Computed values

Crystal & Space group & Case & Method & Remark & Result \\
\hline
rhombohedral potassium mercury arsenide (K$_{4}$HgAs$_{2}$) & R$\bar{3}$m, no. 166 & - & PBE & - & hole mass (harmonic mean over directions) 1.948 m_e \\
monoclinic YAl$_{2}$BN$_{4}$ & Pm, no. 6 & - & PBE & doubtful & hole mass (harmonic mean over directions) 1.111 m_e \\
pre-perovskite PbTiO$_{3}$ & - & - & optB88-vdW & - & hole mass (harmonic mean over directions) 1.391 m_e \\
In2Sc3Al3N8 & Pm & on the lattice of In2Ga3Al3N8 & PBEsol & - & hole mass (harmonic mean over directions) 0.661 m_e \\
alpha-Hg$_{2}$MoO$_{4}$ & C2/c, no. 15 & +2.4% [001] uniaxial strain, lateral dimensions fixed & LDA & - & hole mass (harmonic mean over directions) 0.545 m_e \\
trigonal magnesium cadmium zinc sulfide (MgCdZnS$_{3}$) & P3m1, no. 156 & - & PW91 & doubtful & hole mass (harmonic mean over directions) 0.665 m_e \\
orthorhombic Zr$_{3}$SiO$_{8}$ & Amm2, no. 38 & cell parameters taken from Zr$_{3}$TiO$_{8}$ & PBEsol & - & hole mass (harmonic mean over directions) 2.652 m_e \\
rhombohedral cesium lithium tantalum oxide (CsLiTa$_{2}$O$_{6}$) & R3m, no. 160 & - & r²SCAN & - & hole mass (harmonic mean over directions) 1.616 m_e \\
α-alane (AlH$_{3}$) & - & -1.6% (0001) biaxial strain & LDA & - & hole mass (harmonic mean over directions) 1.049 m_e \\
ScGaP2 & P3m1 & - & PBEsol & - & hole mass (harmonic mean over directions) 0.317 m_e \\
monoclinic Pb$_{2}$SnSeTe$_{2}$ & Cm, no. 8 & - & r²SCAN & doubtful & hole mass (harmonic mean over directions) 0.138 m_e \\
monoclinic copper indium gallium oxide (Cu$_{2}$InGaO$_{4}$) & C2/m, no. 12 & under uniaxial strain of +2% in the [001] direction & LAK & doubtful & hole mass (harmonic mean over directions) 2.663 m_e \\
monoclinic GaAl$_{2}$BN$_{4}$ & Pm, no. 6 & - & AM05 & - & hole mass (harmonic mean over directions) 0.593 m_e \\
orthorhombic TlGaTeSe & Amm2, no. 38 & - & PBEsol & - & hole mass (harmonic mean over directions) 0.459 m_e; energy relative to the Ima2 order -2.339 meV/atom \\
spinel CdIn$_{2}$O$_{4}$ & - & - & PBE & doubtful & hole mass (harmonic mean over directions) 1.722 m_e \\
monoclinic GeSi$_{2}$N$_{4}$ & P2$_{1}$/m, no. 11 & pressure: 5 GPa & PBEsol & - & hole mass (harmonic mean over directions) 1.125 m_e \\